[DFT-r2SCAN] BaThN2 (P63/mmc): E_form = -1.4 eV/atom
[DFT-HSE06] LaCd2SbO6 (Cm): E_form = -1.8 eV/atom
[DFT-r2SCAN] TiGeO4 (Cmmm): E_form = -2.6 eV/atom
[DFT-r2SCAN] TiWOs (I4mm): E_form = -0.3 eV/atom